compound & symmetry & theory & volume [Å³ per atom] \\
\hline
Ba2CuAu4Ga3 & P-4m2, #115 & r²SCAN & 22 \\
TiTa2Ir & P42/mmc & r²SCAN & 17 \\
YGa2Al & P4/mmm, #123 & r²SCAN & 19 \\
LaCu2PuO2S2 & P4mm, #99 & r²SCAN & 16 \\
La2MnNi4Ge3 & P-4m2, #115 & r²SCAN & 17 \\
Hg2Br3F & C2/m, #12 & r2SCAN+rVV10 & 30 \\
Y2Ir4CuGa3 & P-4m2, #115 & r²SCAN & 18 \\
Y2Ni3Al9 & C2/c, #15 & r²SCAN & 16 \\
BaSn5 & Immm, #71 & r²SCAN & 31 \\
Ce3NbO7 & Cmcm & r2SCAN+U & 15 \\
La3Cu3Sb4 & I-43d & r²SCAN & 24 \\
Ag3Ni(PO4)2 & C2/m & r2SCAN+U & 12 \\